{"compound": "trigonal Al₃P₂As", "space_group": "P3m1, trigonal", "system": "+1.12% shear strain between [11-20] and [1-100]", "method": "GW (G0W0@PBE)", "calculated bandgap [eV]": 1.96}
{"compound": "tetragonal KMgAs", "space_group": "P4/nmm, tetragonal", "method": "PET-OMat-S (machine-learned potential)", "volume [Å³ per atom]": 27.5}
{"compound": "hexagonal ordered Si₀.₅Ge₀.₅", "space_group": "P6₃/mmc, hexagonal", "method": "SCAN", "D(E) averaged from about 0.2 eV below to about 0.2 eV above E_F [states/eV per atom]": 0.329, "average electron speed at the Fermi level [10⁵ m/s]": 12.17, "energy relative to zinc blende [meV atom⁻¹]": 411.7}
{"compound": "trigonal SnSi₅C₆", "space_group": "P3m1, trigonal", "method": "HSE03", "calculated bandgap [eV]": 1.32}